{"formula": "m-HfO2", "case": "Hf-site Cr, charge 0, spin 1, about C1 symmetry, nucleus: Hf with 7 O at 2.03 to 2.24 Å, 3.09 Å from the atom with the most spin", "xc": "hybrid DFT (HSE06)", "remark": "hardly checked against measurements for such a metal; the isotropic part lacks core polarization", "isotropic ¹⁷⁷Hf hyperfine coupling a [MHz]": 14.3, "axial ¹⁷⁷Hf hyperfine coupling b (A∥ = a + 2b) [MHz]": 0.69}